Computed values

- ZrHf2C2N in P3m1, #156, Sn at the Hf position (next to 6 C), 5.56% Sn-doped, under +2.4% (0001) epitaxial strain: PBE density of states N(E) averaged over approximately E_F ± 0.4 eV 0.184 states/eV per atom
- MoTaS2Se2 in P3m1, #156, neutral antisite S on the Se sublattice (next to 3 Ta), 24-atom host supercell: PBE+D3(BJ) density of states N(E) averaged over approximately E_F ± 0.4 eV 0.353 states/eV per atom